DFT results

Sr₂MgBi₂ [Cmc2₁, orthorhombic] by r2SCAN (remark: without LO-TO splitting) => top optical phonon 234 cm-1